Within scalar-relativistic r²SCAN, an isolated pair of neutral Li and Tl atoms (lowest electronic state found, head-on collision, by centre-of-mass energy) (remark: not checked against measurements) is found to have a distance of closest approach at 300 eV of 0.560 Å, a distance of closest approach at 1000 eV of 0.3641 Å and a distance of closest approach at 3000 eV of 0.2269 Å. an isolated pair of neutral Si and Zr atoms (lowest electronic state found, head-on collision, by centre-of-mass energy) was studied in scalar-relativistic r²SCAN (remark: not checked against measurements; r2SCAN's free Zr atom has a configuration that isn't the lowest in CCSD(T)), where its distance of closest approach at 1 eV equals 1.783 Å, its distance of closest approach at 3 eV equals 1.699 Å, its distance of closest approach at 10 eV equals 1.522 Å, its distance of closest approach at 30 eV equals 1.293 Å and its distance of closest approach at 100 eV equals 1.022 Å. an isolated system of one neutral manganese atom and one neutral rhodium atom (lowest electronic state found, head-on collision, by centre-of-mass energy) was studied in scalar-relativistic PBE0 (remark: not checked against measurements), where its distance of closest approach at 1000 eV equals 0.599 Å and its distance of closest approach at 3000 eV equals 0.4198 Å. an isolated pair of neutral Fe and Ag atoms (lowest electronic state found, head-on collision, by centre-of-mass energy) was studied in scalar-relativistic MP2 (remark: not checked against measurements; less sure, as one determinant describes the pair poorly), where its distance of closest approach at 1 eV equals 1.900 Å and its distance of closest approach at 30 eV equals 1.329 Å. Within scalar-relativistic LDA, an isolated pair of neutral Ti and Y atoms (lowest electronic state found, head-on collision, by centre-of-mass energy) (remark: not checked against measurements) is found to have a distance of closest approach at 1000 eV of 0.568 Å and a distance of closest approach at 3000 eV of 0.3908 Å. an isolated pair of neutral Nb and Re atoms (lowest electronic state found, head-on collision, by centre-of-mass energy) was studied in scalar-relativistic r²SCAN (remark: not checked against measurements; lacks spin-orbit coupling, which matters here), where its distance of closest approach at 1 eV equals 1.642 Å, its distance of closest approach at 3 eV equals 1.600 Å, its distance of closest approach at 10 eV equals 1.503 Å, its distance of closest approach at 30 eV equals 1.358 Å and its distance of closest approach at 100 eV equals 1.149 Å. Within scalar-relativistic CCSD(T), an isolated system of one neutral helium atom and one neutral barium atom (lowest electronic state found, head-on collision, by centre-of-mass energy) (remark: not checked against measurements) is found to have a distance of closest approach at 1 eV of 2.092 Å, a distance of closest approach at 3 eV of 1.731 Å, a distance of closest approach at 10 eV of 1.362 Å, a distance of closest approach at 30 eV of 1.025 Å, a distance of closest approach at 100 eV of 0.720 Å and a distance of closest approach at 300 eV of 0.489 Å. Within scalar-relativistic PBE0, an isolated pair of neutral Zn and Ru atoms (lowest electronic state found, head-on collision, by centre-of-mass energy) (remark: not checked against measurements) is found to have a distance of closest approach at 1000 eV of 0.611 Å and a distance of closest approach at 3000 eV of 0.4384 Å. an isolated system of one neutral fluorine atom and one neutral germanium atom (lowest electronic state found, head-on collision, by centre-of-mass energy) was studied in scalar-relativistic Hartree-Fock (remark: not checked against measurements), where its distance of closest approach at 1 eV equals 1.349 Å, its distance of closest approach at 3 eV equals 1.299 Å, its distance of closest approach at 10 eV equals 1.189 Å, its distance of closest approach at 30 eV equals 1.039 Å, its distance of closest approach at 100 eV equals 0.836 Å and its distance of closest approach at 300 eV equals 0.616 Å. Within scalar-relativistic LDA, an isolated system of one neutral rhodium atom and one neutral palladium atom (lowest electronic state found, head-on collision, by centre-of-mass energy) (remark: not checked against measurements) is found to have a distance of closest approach at 1 eV of 1.776 Å, a distance of closest approach at 3 eV of 1.711 Å, a distance of closest approach at 10 eV of 1.575 Å, a distance of closest approach at 30 eV of 1.387 Å, a distance of closest approach at 100 eV of 1.144 Å and a distance of closest approach at 300 eV of 0.917 Å. an isolated system of one neutral argon atom and one neutral tellurium atom (lowest electronic state found, head-on collision, by centre-of-mass energy) was studied in scalar-relativistic ωB97M-V (remark: not checked against measurements), where its distance of closest approach at 1 eV equals 2.564 Å, its distance of closest approach at 3 eV equals 2.071 Å, its distance of closest approach at 10 eV equals 1.737 Å, its distance of closest approach at 30 eV equals 1.456 Å, its distance of closest approach at 100 eV equals 1.143 Å and its distance of closest approach at 300 eV equals 0.853 Å. an isolated pair of neutral Ca and As atoms (lowest electronic state found, head-on collision, by centre-of-mass energy) was studied in scalar-relativistic LDA (remark: not checked against measurements), where its distance of closest approach at 1000 eV equals 0.529 Å and its distance of closest approach at 3000 eV equals 0.3614 Å.